compound, symmetry, method, result
Mg2Pt2Zn3, C2/m, DFT (r2SCAN), plasma frequency 5.66 eV; rms Fermi velocity 9.06 ×10⁵ m/s; resistivity times mean free path 14.5 ×10⁻¹⁶ Ω m²; lowest plasma frequency 4.44 eV; highest plasma frequency 6.85 eV; resistivity times mean free path along best axis 10.3 ×10⁻¹⁶ Ω m²
IrYSr₂O₆, No. 225, DFT (r2SCAN), plasma frequency 2.10 eV; rms Fermi velocity 2.86 ×10⁵ m/s; resistivity times mean free path 34.4 ×10⁻¹⁶ Ω m²; spin polarisation of current -100 %
TiSb, No. 198, DFT (r2SCAN), plasma frequency 3.44 eV; rms Fermi velocity 4.09 ×10⁵ m/s; resistivity times mean free path 17.6 ×10⁻¹⁶ Ω m²
Sc4NBrCl4, C2/m, DFT (r2SCAN), plasma frequency 1.45 eV; rms Fermi velocity 3.43 ×10⁵ m/s; resistivity times mean free path 88.5 ×10⁻¹⁶ Ω m²; lowest plasma frequency 0.21 eV; highest plasma frequency 2.49 eV; resistivity times mean free path along best axis 30.6 ×10⁻¹⁶ Ω m²
Bi₂AlY₆, No. 189, r2SCAN+rVV10, plasma frequency 1.55 eV; rms Fermi velocity 1.85 ×10⁵ m/s; resistivity times mean free path 46.5 ×10⁻¹⁶ Ω m²; lowest plasma frequency 1.19 eV; highest plasma frequency 2.09 eV; resistivity times mean free path along best axis 29.9 ×10⁻¹⁶ Ω m²
Sc₃YCa₃Te₈, No. 166, r2SCAN+rVV10, plasma frequency 2.71 eV; rms Fermi velocity 4.70 ×10⁵ m/s; resistivity times mean free path 32.9 ×10⁻¹⁶ Ω m²; lowest plasma frequency 2.29 eV; highest plasma frequency 2.90 eV; resistivity times mean free path along best axis 29.7 ×10⁻¹⁶ Ω m²
PdIrRh₆, No. 123, DFT (r2SCAN), plasma frequency 6.81 eV; rms Fermi velocity 4.65 ×10⁵ m/s; resistivity times mean free path 5.37 ×10⁻¹⁶ Ω m²; lowest plasma frequency 6.09 eV; highest plasma frequency 7.15 eV; resistivity times mean free path along best axis 4.91 ×10⁻¹⁶ Ω m²
GaLa₃O, No. 12, r2SCAN+rVV10, plasma frequency 1.20 eV; rms Fermi velocity 1.97 ×10⁵ m/s; resistivity times mean free path 72.5 ×10⁻¹⁶ Ω m²; lowest plasma frequency 0.44 eV; highest plasma frequency 1.79 eV; resistivity times mean free path along best axis 33.7 ×10⁻¹⁶ Ω m²
Cd₂RbCs₃F₉, No. 164, DFT (r2SCAN), plasma frequency 0.76 eV; rms Fermi velocity 1.31 ×10⁵ m/s; resistivity times mean free path 119 ×10⁻¹⁶ Ω m²; lowest plasma frequency 0.70 eV; highest plasma frequency 0.79 eV; resistivity times mean free path along best axis 116 ×10⁻¹⁶ Ω m²
Co₂TmB₂C, No. 139, DFT (r2SCAN), plasma frequency 3.22 eV; rms Fermi velocity 3.04 ×10⁵ m/s; resistivity times mean free path 15.4 ×10⁻¹⁶ Ω m²; lowest plasma frequency 2.59 eV; highest plasma frequency 3.49 eV; resistivity times mean free path along best axis 13.2 ×10⁻¹⁶ Ω m²
AlRh₂Sc₃, No. 123, DFT (r2SCAN), plasma frequency 4.25 eV; rms Fermi velocity 5.26 ×10⁵ m/s; resistivity times mean free path 15.3 ×10⁻¹⁶ Ω m²; lowest plasma frequency 3.49 eV; highest plasma frequency 4.59 eV; resistivity times mean free path along best axis 12.9 ×10⁻¹⁶ Ω m²
ordered Hf₀.₅Zr₀.₅Si, No. 38, DFT (r2SCAN), plasma frequency 3.72 eV; rms Fermi velocity 6.40 ×10⁵ m/s; resistivity times mean free path 23.8 ×10⁻¹⁶ Ω m²; lowest plasma frequency 3.46 eV; highest plasma frequency 4.01 eV; resistivity times mean free path along best axis 22.1 ×10⁻¹⁶ Ω m²